crystal, functional, energy relative to the starting structure [eV]
"Si: the Si(001) surface with 3 Cl added and 2 Si removed, structure 179292", PBEsol, 0.30